With r2SCAN+rVV10, we obtain for non-polar orthorhombic (Pbcn) HfO2 with Ce on 6.25% of the cation sites (clamped to the polar phase's (001) plane at +2% biaxial strain, in its own lowest orientation, one quasi-random Hf30Ce2O64 cell) an effective coordination number of Ce of 5.9, a mean bond length of Ce of 2.259 Å, an effective coordination number of Hf of 5.9, a mean bond length of Hf of 2.110 Å, an effective coordination number of O of 2.9 and a mean bond length of O of 2.116 Å.

Calculations on the polar Pca2₁ phase of Hf0.5Zr0.5O2 with 6.25 cat.% Ce (film constrained in plane to the (001) net of the polar phase, biaxially strained by -1%, own lowest-energy orientation, alloy modeled by one Hf15Zr15Ce2O64 SQS) with r2SCAN+rVV10 yield an effective coordination number of Ce of 6.7, a mean bond length of Ce of 2.255 Å, an effective coordination number of Hf of 6.8, a mean bond length of Hf of 2.128 Å, an effective coordination number of Zr of 6.8 and a mean bond length of Zr of 2.140 Å.

With r2SCAN+rVV10, we obtain for polar orthorhombic (Pca21) ZrO2 with Ce on 6.25% of the cation sites ((001) film at +2% biaxial strain, one quasi-random Zr30Ce2O64 cell) an effective coordination number of Ce of 6.7, a mean bond length of Ce of 2.283 Å, an effective coordination number of Zr of 6.6, a mean bond length of Zr of 2.158 Å, an effective coordination number of O of 3.3 and a mean bond length of O of 2.164 Å.

With r2SCAN+rVV10, we obtain for antipolar orthorhombic (Pbca) HfO2 with Ce on 12.5% of the cation sites, with the dopants filling adjacent cation planes in turn, normal to the polar phase's a axis (Hf28Ce4O64 supercell, cell shape and volume relaxed to zero stress) an effective coordination number of Ce of 6.8, a mean bond length of Ce of 2.265 Å, an effective coordination number of Hf of 6.8, a mean bond length of Hf of 2.139 Å, an effective coordination number of O of 3.4 and a mean bond length of O of 2.149 Å.

Calculations on t-phase HfO2 (space group P42/nmc) with 37.5 cation% Ce (zero stress, one Hf20Ce12O64 special quasirandom structure (SQS)) with r2SCAN+rVV10 (remark: the tetragonal cell is distorted, and is tetragonal only on average) yield an effective coordination number of Ce of 7.5, a mean bond length of Ce of 2.310 Å, an effective coordination number of Hf of 6.6, a mean bond length of Hf of 2.144 Å, an effective coordination number of O of 3.4 and a mean bond length of O of 2.195 Å.